Simulation summary

| Compound | Space group | System | Theory | Remark | Result |
|---|---|---|---|---|---|
| Ti₂VC₂ | R-3m | - | HSE06 | - | minimum optical phonon frequency ω_min at the Γ point (imaginary modes negative) 147.4 cm-1 |
| BiSbAs₂ | R3m | uniaxially strained by +1% along [1-100] | rVV10 | - | minimum optical phonon frequency ω_min at the Γ point (imaginary modes negative) 37.18 cm-1 |
| Co2Si | Fm-3m | +2% biaxial strain in the (001) plane, other dimensions held | PBEsol | - | minimum optical phonon frequency ω_min at the Γ point (imaginary modes negative) 224.0 cm-1 |
| Pd5AuAg2 | P2/m | - | PET-OMat-S (machine-learned potential) | - | minimum optical phonon frequency ω_min at the Γ point (imaginary modes negative) 56.88 cm-1 |
| HfRuIrAl | F-43m | uniaxially strained by -1% along [111] | PBEsol | - | minimum optical phonon frequency ω_min at the Γ point (imaginary modes negative) 173.4 cm-1 |
| InAlPSb | R3m | +2.4% [1-100] uniaxial strain, lateral dimensions fixed | PBEsol | doubtful: differences from other cells or methods may come from unequal k-meshes, smearings or other settings | minimum optical phonon frequency ω_min at the Γ point (imaginary modes negative) 31.45 cm-1 |
| SiNH₆F | R3m | - | vdW-DF3-opt1 | - | minimum optical phonon frequency ω_min at the Γ point (imaginary modes negative) -246.5 cm-1 |
| Li₂BiSbSe₄ | P2/m | - | r2SCAN | - | minimum optical phonon frequency ω_min at the Γ point (imaginary modes negative) -45.98 cm-1 |
| AuGaSe₂ | P4₂/m | +2% biaxial strain in (110), no Poisson relaxation | PBEsol | - | minimum optical phonon frequency ω_min at the Γ point (imaginary modes negative) 41.60 cm-1 |
| lead hafnium oxide | R3m | at 15 GPa | PBEsol | - | minimum optical phonon frequency ω_min at the Γ point (imaginary modes negative) 64.47 cm-1 |
| TaNbPd10 | C2/m | - | PBEsol | - | minimum optical phonon frequency ω_min at the Γ point (imaginary modes negative) 80.47 cm-1 |
| NbWS3Se | P3m1 | - | r2SCAN+D3(BJ) | - | minimum optical phonon frequency ω_min at the Γ point (imaginary modes negative) 25.49 cm-1 |
| BaRhAsO6 | P312 | on the lattice of BaRhSbO6 | PBEsol | - | minimum optical phonon frequency ω_min at the Γ point (imaginary modes negative) 75.45 cm-1 |
| Rb2NaIrCl6 | I4/m | - | PET-MAD-S 1.6 (machine-learned potential) | - | minimum optical phonon frequency ω_min at the Γ point (imaginary modes negative) 12.95 cm-1 |
| AuCu₂Zn | I-4m2 | - | MACE-MPA-0 (machine-learned potential) | - | minimum optical phonon frequency ω_min at the Γ point (imaginary modes negative) 87.53 cm-1 |
| MgCdZn₂Te₄ | P-42m | - | r2SCAN | - | minimum optical phonon frequency ω_min at the Γ point (imaginary modes negative) 45.10 cm-1; average κ_L at 300 K 7.023 W/(m K); basal-plane (⊥ c) lattice thermal conductivity at T = 300 K 7.093 W/(m K); c-axis lattice thermal conductivity at 300 K 6.882 W/(m K); orientation-averaged phonon thermal conductivity at 300 K for isotopically pure material 7.239 W/(m K) |